DFT results

- gas-phase electron-impact dissociative ionization CH2(SiH3)2 + e⁻ → SiH3⁺ + CH2SiH3 + 2e⁻, parent molecule: 1,3-disilapropane: CCSD(T)//ωB97X-D3(BJ) (remark: not checked against measurements) thermochemical threshold energy at 0 K 11.80 eV
- the gas-phase dissociative electron attachment e⁻ + PH2(NH2) → PH2⁻ + NH2: B2GP-PLYP-D3(BJ)//ωB97X-D3(BJ) (remark: not checked against measurements) thermochemical threshold energy at 0 K 2.02 eV
- gas-phase ion-pair formation e⁻ + MeOCH2CH2OMe → CH3OCH2CH2OCH2⁺ (rearranged) + H⁻ + e⁻, parent molecule: 1,2-dimethoxyethane: ωB97M-V//ωB97X-D3(BJ) (remark: not checked against measurements) thermochemical threshold energy at 0 K 9.42 eV
- gas-phase DEA reaction Ti(O)H + e⁻ → TiH + O⁻: ωB97M-V//ωB97X-D3(BJ) (remark: not checked against measurements; unsure, as CCSD(T) disagrees) thermochemical threshold energy at 0 K 5.43 eV
- gas-phase dissociative ionization e⁻ + InCl2(NEtMe) → InCl(NEtMe) + Cl⁺ + 2 e⁻: ωB97M-V//ωB97X-D3(BJ) (remark: not checked against measurements) thermochemical threshold energy at 0 K 16.73 eV
- gas-phase ion-pair process e⁻ + TiCl2(NH2)2 → TiCl2(NH2)⁺ + NH2⁻ + e⁻: PBE0-D3(BJ)//ωB97X-D3(BJ) (remark: not checked against measurements) thermochemical threshold energy at 0 K 10.88 eV
- dissociative ionization of gaseous Mg(CF3)Cl to MgCl⁺ + CF3 + 2e⁻ by electron impact: ωB97M-V//ωB97X-D3(BJ) (remark: not checked against measurements) thermochemical threshold energy at 0 K 10.54 eV
- gas-phase dissociative ionization e⁻ + norbornadiene → C7H7⁺ (SMILES C1=CC2C=C[C]1C2) + H + 2 e⁻, parent molecule: bicyclo[2.2.1]hepta-2,5-diene: B2GP-PLYP-D3(BJ)//ωB97X-D3(BJ) (remark: this method's mean absolute error is over its lab check's limit) thermochemical threshold energy at 0 K 11.85 eV
- gas-phase dissociative electron attachment e⁻ + In(dmae) → In⁻ + dmae, dmae: 2-dimethylaminoethoxo: r²SCAN-D4//ωB97X-D3(BJ) (remark: not checked against measurements; an atom's spin-orbit lowering may be too small) thermochemical threshold energy at 0 K 3.09 eV
- gas-phase DEA reaction SiH2(OH2) + e⁻ → SiH(OH2) + H⁻: CCSD(T)//ωB97X-D3(BJ) (remark: not checked against measurements) thermochemical threshold energy at 0 K 2.56 eV
- the gas-phase dissociative electron attachment e⁻ + AlHMe2 → AlHMe⁻ + CH3: ωB97M-V//ωB97X-D3(BJ) (remark: not checked against measurements) thermochemical threshold energy at 0 K 2.65 eV
- gas-phase dissociative electron attachment e⁻ + BMe2(OEt) → BMe(OEt) + CH3⁻: CCSD(T)//ωB97X-D3(BJ) (remark: not checked against measurements) thermochemical threshold energy at 0 K 4.29 eV
- gas-phase DEA reaction MoHF5 + e⁻ → MoF5 + H⁻: r²SCAN-D4//ωB97X-D3(BJ) (remark: not checked against measurements) thermochemical threshold energy at 0 K 0.71 eV
- the gas-phase dissociative ionization e⁻ + AsOCl → AsCl⁺ + O + 2 e⁻: CCSD(T)//ωB97X-D3(BJ) (remark: not checked against measurements) thermochemical threshold energy at 0 K 14.19 eV
- gas-phase dissociative ionization e⁻ + TaF4(NHtBu) → TaF3(NHtBu)⁺ + F + 2 e⁻: ωB97M-V//ωB97X-D3(BJ) (remark: not checked against measurements) thermochemical threshold energy at 0 K 12.41 eV
- gas-phase DEA reaction SnOF2 + e⁻ → SnOF + F⁻: CCSD(T)//ωB97X-D3(BJ) (remark: not checked against measurements) thermochemical threshold energy at 0 K 0.53 eV